Computed values

At the r2SCAN+rVV10 level, a (001)-oriented Ba$_2$MgP$_2$ surface [Cmc2$_1$, no. 36] (remark: may be polar) shows an E$_{surf}$ of 0.83 J/m². At the r2SCAN+rVV10 level, a (110)-oriented LaSnBi surface [P4/nmm, no. 129] (remark: perhaps lowered by a distortion) shows an E$_{surf}$ of 0.62 J/m². According to AMSET (on r2SCAN's bands), NdZnAsO [P4/nmm] has an electron mobility μ$_n$ in the solar cell of 134.7 cm² V⁻¹ s⁻¹ and a μ$_h$ in the photovoltaic cell of 42.1 cm² V⁻¹ s⁻¹. According to r2SCAN+DMFT at 600 K with a fixed double counting, paramagnetic, Ti$_3$GaC$_2$ [P6$_3$/mmc, no. 194] (double counting: fixed, bands: r2scan, kelvin: 600) has a paramagnetic DMFT band gap of 0.0 eV, a ratio of the DMFT effective mass to the band mass of 1.10, a linear specific-heat coefficient γ (DMFT, per f.u.) of 4.4 mJ/(mol K²), a largest long-time local moment (z component, paramagnetic DMFT) of 0.03 μ_B and a largest DMFT instantaneous on-site magnetic moment (z component) of 1.51 μ_B. At the r²SCAN level, CuGeAsSe [Pca2$_1$, no. 29] shows a mass density of 5.54 g/cm3, an energy relative to competing phases of 7 meV/atom and an E$_{coh}$ per atom of 3.48 eV per atom. At the HSE level, orthorhombic LaInO$_3$ [Pnma, no. 62] shows a calculated E$_g$^dir of 4.31 eV. According to r²SCAN, Sc$_3$Co$_8$Sn [P3m1, no. 156] has an elastic shear modulus of 24 GPa and an elastic modulus (E) of 68 GPa. According to r²SCAN, Na3Cu4S4 [Pbam] has a compression modulus of 45 GPa.